DFT results

Mg2Cd3SSe4 (R3m) was studied in PET-MAD-S 1.6 (machine-learned potential), where its GH equals 16.80 GPa, its Young's modulus (Voigt–Reuss–Hill average) equals 45.35 GPa, its c11 equals 77.17 GPa, its c12 equals 38.64 GPa, its c13 equals 34.35 GPa and its c33 equals 83.88 GPa.

Within SevenNet-0 (machine-learned potential), Ba2AuP (R3m) is found to have a GH of 11.31 GPa, a Young's modulus (Voigt–Reuss–Hill average) of 28.96 GPa, a c11 of 35.42 GPa, a c12 of 12.31 GPa, a c13 of 16.41 GPa and a c33 of 37.44 GPa.

Within GGA-PBEsol, chalcopyrite AgAlTe2 is found to have a GH of 17.83 GPa, a Young's modulus (Voigt–Reuss–Hill average) of 47.86 GPa, a c11 of 66.67 GPa, a c12 of 42.54 GPa, a c13 of 43.27 GPa and a c33 of 63.45 GPa.

CsRb3KNaAs2 (P3m1) was studied in PET-OMat-S (machine-learned potential), where its GH equals 4.16 GPa, its Young's modulus (Voigt–Reuss–Hill average) equals 11.13 GPa, its maximum zone-centre vibrational frequency of the computational cell equals 137.2 cm^-1, its enthalpy of mixing ΔH_mix from the P-6m2 end members Rb4KNaAs2 and Cs4KNaAs2 equals 2.490 meV/atom, its ν_VRH equals 0.338 and its longitudinal sound velocity vl (polycrystalline) equals 2.368 km s⁻¹.

Within PET-OMat-S (machine-learned potential), CoAuSn2 (P-3m1) is found to have a GH of 37.25 GPa, a Young's modulus (Voigt–Reuss–Hill average) of 98.74 GPa, a c11 of 132.2 GPa, a c12 of 76.48 GPa, a c13 of 65.11 GPa and a c33 of 172.3 GPa.

Within PET-OMat-S (machine-learned potential), BaPd5Ga2 (Immm) is found to have a GH of 37.30 GPa, a Young's modulus (Voigt–Reuss–Hill average) of 98.01 GPa, a ν_VRH of 0.314, a longitudinal sound velocity vl (polycrystalline) of 3.959 km s⁻¹, a transverse acoustic velocity vT in polycrystalline form of 2.062 km s⁻¹ and a Debye temperature from elastic constants of 256.8 K.

Sr2SI2 (C2/m) was studied in rev-vdW-DF2, where its GH equals 10.43 GPa, its Young's modulus (Voigt–Reuss–Hill average) equals 26.48 GPa and its ν_VRH equals 0.270.

Within PET-OMat-S (machine-learned potential), Mg2Y2Rh4Sn3Si (Cm) is found to have a GH of 44.75 GPa, a Young's modulus (Voigt–Reuss–Hill average) of 116.0 GPa, a maximum zone-centre vibrational frequency of the computational cell of 336.6 cm^-1, an enthalpy of mixing ΔH_mix from the P-3m1 end members MgYRh2Sn2 and MgYRh2Si2 of 0.909 meV/atom, a ν_VRH of 0.297 and a longitudinal sound velocity vl (polycrystalline) of 4.620 km s⁻¹.

Cr9CoIr2 (Immm) was studied in MACE-MPA-0 (machine-learned potential), where its GH equals 94.96 GPa, its Young's modulus (Voigt–Reuss–Hill average) equals 239.4 GPa, its maximum zone-centre vibrational frequency of the computational cell equals 239.6 cm^-1, its enthalpy of mixing ΔH_mix from the Immm end members Cr3Ir and Cr3Co equals 1.273 meV/atom, its ν_VRH equals 0.261 and its longitudinal sound velocity vl (polycrystalline) equals 5.316 km s⁻¹.

MnPd4CuNi3 (Fmm2) was studied in MACE-MPA-0 (machine-learned potential), where its GH equals 65.18 GPa, its Young's modulus (Voigt–Reuss–Hill average) equals 172.2 GPa, its maximum zone-centre vibrational frequency of the computational cell equals 237.1 cm^-1, its enthalpy of mixing ΔH_mix from the I4/mmm end members MnPd4Cu4 and MnPd4Ni4 equals 3.180 meV/atom, its ν_VRH equals 0.321 and its longitudinal sound velocity vl (polycrystalline) equals 5.006 km s⁻¹.

Sr3BeN2O (P4/mmm) was studied in MACE-MPA-0 (machine-learned potential), where its GH equals 38.88 GPa, its Young's modulus (Voigt–Reuss–Hill average) equals 99.93 GPa, its c11 equals 146.8 GPa, its c12 equals 40.80 GPa, its c13 equals 43.63 GPa and its c33 equals 148.6 GPa.

Within PET-MAD-S 1.6 (machine-learned potential), Mo2HfTaC2N2 (C2/m) is found to have a GH of 136.4 GPa, a Young's modulus (Voigt–Reuss–Hill average) of 351.0 GPa, a maximum zone-centre vibrational frequency of the computational cell of 663.8 cm^-1, a ν_VRH of 0.287, a longitudinal sound velocity vl (polycrystalline) of 6.277 km s⁻¹ and a transverse acoustic velocity vT in polycrystalline form of 3.433 km s⁻¹.

Pd2Cu7Al3 (Imm2) was studied in PET-OMat-S (machine-learned potential), where its GH equals 44.64 GPa, its Young's modulus (Voigt–Reuss–Hill average) equals 121.2 GPa, its maximum zone-centre vibrational frequency of the computational cell equals 288.4 cm^-1, its ν_VRH equals 0.357, its longitudinal sound velocity vl (polycrystalline) equals 5.055 km s⁻¹ and its transverse acoustic velocity vT in polycrystalline form equals 2.381 km s⁻¹.

Within MACE-MPA-0 (machine-learned potential), Rh5Cu (C2/m) is found to have a GH of 111.6 GPa, a Young's modulus (Voigt–Reuss–Hill average) of 291.2 GPa, a ν_VRH of 0.304, a longitudinal sound velocity vl (polycrystalline) of 5.853 km s⁻¹, a transverse acoustic velocity vT in polycrystalline form of 3.104 km s⁻¹ and a Debye temperature from elastic constants of 430.5 K.

Mg3Pb4S3Se4 (R3m) was studied in MACE-MPA-0 (machine-learned potential), where its GH equals 24.27 GPa, its Young's modulus (Voigt–Reuss–Hill average) equals 63.13 GPa, its c11 equals 75.44 GPa, its c12 equals 37.89 GPa, its c13 equals 39.64 GPa and its c33 equals 92.54 GPa.

Within PET-MAD-S 1.6 (machine-learned potential), ordered PbS0.8Se0.2 (I4/m) is found to have a GH of 25.88 GPa, a Young's modulus (Voigt–Reuss–Hill average) of 67.05 GPa, a c11 of 112.6 GPa, a c12 of 32.62 GPa, a c13 of 18.71 GPa and a c33 of 126.5 GPa.

Within MACE-MPA-0 (machine-learned potential), RbAlSbH (R3m) is found to have a GH of 15.17 GPa, a Young's modulus (Voigt–Reuss–Hill average) of 38.40 GPa, a c11 of 54.17 GPa, a c12 of 24.16 GPa, a c13 of 11.57 GPa and a c33 of 46.26 GPa.

ordered Mg0.5Hg0.5Te (Pmn21) was studied in GGA-PBEsol, where its GH equals 12.65 GPa, its Young's modulus (Voigt–Reuss–Hill average) equals 34.22 GPa, its ν_VRH equals 0.353, its longitudinal sound velocity vl (polycrystalline) equals 3.079 km s⁻¹, its transverse acoustic velocity vT in polycrystalline form equals 1.468 km s⁻¹ and its Debye temperature from elastic constants equals 151.8 K.

Within PET-MAD-S 1.6 (machine-learned potential), Cu2ZnSnS4 (I-42m) is found to have a GH of 29.05 GPa, a Young's modulus (Voigt–Reuss–Hill average) of 76.89 GPa, a c11 of 93.57 GPa, a c12 of 63.53 GPa, a c13 of 60.62 GPa and a c33 of 97.47 GPa.

Within EAM (force field), Pd5Au (C2/m) is found to have a GH of 43.11 GPa, a Young's modulus (Voigt–Reuss–Hill average) of 120.0 GPa, a ν_VRH of 0.392, a longitudinal sound velocity vl (polycrystalline) of 4.257 km s⁻¹, a transverse acoustic velocity vT in polycrystalline form of 1.795 km s⁻¹ and a Debye temperature from elastic constants of 244.6 K.

Pd8TeSe (C2) was studied in PET-OMAD-S (machine-learned potential), where its GH equals 28.08 GPa, its Young's modulus (Voigt–Reuss–Hill average) equals 79.52 GPa, its maximum zone-centre vibrational frequency of the computational cell equals 231.6 cm^-1, its ν_VRH equals 0.416, its longitudinal sound velocity vl (polycrystalline) equals 4.167 km s⁻¹ and its transverse acoustic velocity vT in polycrystalline form equals 1.581 km s⁻¹.

Within GGA-PBEsol, Ag2PdSnF8 (P-1) is found to have a GH of 8.04 GPa, a Young's modulus (Voigt–Reuss–Hill average) of 21.93 GPa, a ν_VRH of 0.364, a longitudinal sound velocity vl (polycrystalline) of 2.651 km s⁻¹ and a transverse acoustic velocity vT in polycrystalline form of 1.224 km s⁻¹.

Within MACE-MPA-0 (machine-learned potential), VNbO4 (P2/c) is found to have a GH of 59.89 GPa, a Young's modulus (Voigt–Reuss–Hill average) of 161.4 GPa, a ν_VRH of 0.347, a longitudinal sound velocity vl (polycrystalline) of 7.161 km s⁻¹, a transverse acoustic velocity vT in polycrystalline form of 3.463 km s⁻¹ and a Debye temperature from elastic constants of 513.1 K.

Ti2SnO6 (P-31m) was studied in SevenNet-0 (machine-learned potential), where its GH equals 88.25 GPa, its Young's modulus (Voigt–Reuss–Hill average) equals 229.6 GPa, its c11 equals 319.3 GPa, its c12 equals 144.9 GPa, its c13 equals 141.2 GPa and its c33 equals 250.9 GPa.

Within SevenNet-l3i5 (machine-learned potential), Na2AgAsS4 (I-4) is found to have a GH of 8.16 GPa, a Young's modulus (Voigt–Reuss–Hill average) of 21.92 GPa, a c11 of 43.59 GPa, a c12 of 21.38 GPa, a c13 of 16.56 GPa and a c33 of 24.73 GPa.

Zr6C4NO (C2/m) was studied in MACE-MPA-0 (machine-learned potential), where its GH equals 161.8 GPa, its Young's modulus (Voigt–Reuss–Hill average) equals 398.9 GPa, its maximum zone-centre vibrational frequency of the computational cell equals 616.7 cm^-1, its enthalpy of mixing ΔH_mix from the C2/m end members Zr6C5O and Zr6N5O equals -31.14 meV/atom, its ν_VRH equals 0.233 and its longitudinal sound velocity vl (polycrystalline) equals 8.310 km s⁻¹.

Within MACE-MPA-0 (machine-learned potential), InGa3Al2N6 (Pmm2) is found to have a GH of 93.50 GPa, a Young's modulus (Voigt–Reuss–Hill average) of 235.2 GPa, a ν_VRH of 0.258 and a Vickers hardness (empirical model) of 14.12 GPa.

Within r²SCAN, K3Ag3As2 (R-3m) is found to have a GH of 12.07 GPa, a Young's modulus (Voigt–Reuss–Hill average) of 31.44 GPa, a c11 of 45.68 GPa, a c12 of 13.66 GPa, a c13 of 17.85 GPa and a c33 of 49.73 GPa.

Cs2MgSnS4 (I-42m) was studied in r²SCAN, where its GH equals 13.18 GPa, its Young's modulus (Voigt–Reuss–Hill average) equals 33.47 GPa, its c11 equals 43.11 GPa, its c12 equals 9.30 GPa, its c13 equals 7.02 GPa and its c33 equals 97.17 GPa.

rock-salt SnSe (Fm-3m) was studied in GGA-PBEsol, where its GH equals 32.22 GPa, its Young's modulus (Voigt–Reuss–Hill average) equals 80.88 GPa, its c11 equals 144.6 GPa, its c12 equals 10.28 GPa, its c44 equals 18.74 GPa and its ν_VRH equals 0.255. In experiments on SnSe (Pnma), the Poisson's ratio is 0.37 (ultrasonic pulse echo). In experiments on SnSe (α, Pnma), the shear modulus is 16 GPa and the Young's modulus is 39 GPa.

Within PET-OMat-S (machine-learned potential), Ta8Zn (I4/mmm) is found to have a GH of 47.53 GPa, a Young's modulus (Voigt–Reuss–Hill average) of 130.8 GPa, a c11 of 216.5 GPa, a c12 of 163.1 GPa, a c13 of 148.4 GPa and a c33 of 224.6 GPa.

Fr2HCl (R-3m) was studied in GGA-PBEsol, where its GH equals 6.33 GPa, its Young's modulus (Voigt–Reuss–Hill average) equals 15.90 GPa, its c11 equals 17.66 GPa, its c12 equals 5.73 GPa and its c13 equals 8.33 GPa.